DFT results

We ran HSE06@PBE on the (010) surface plane of HfZrO₄ (hafnium zirconium oxide) (P2₁/m, no. 11) (thickness t = 5.4 Å) and found that its computed band gap is 5.00 eV.